Simulation summary

| formula | space group | theory | result |
|---|---|---|---|
| RbMnCl4 | No. 6 | PBE | maximum local moment m_max 3.78 μB; μ_0M 0.27 T; energy of the lowest non-ferromagnetic order relative to the ferromagnetic state 4 meV per magnetic atom |
| LiTaS2 | No. 11 | r2SCAN | crystallographic density D_x 6.49 g/cc; decomposition energy (negative if stable) 90 meV/atom; cohesive energy E_c 5.22 eV/atom; DOS(E_F) 0.20 per eV per atom |